Calculated properties

At the r2SCAN level, Y2Sc3Al2InN8 (No. 25) (remark: doubtful: the cell and its end members may not have kept one structure) shows an Y2Sc3In3N8–Y2Sc3Al3N8 mixing energy (Pmm2 endmembers as reference) of 13.10 meV atom⁻¹.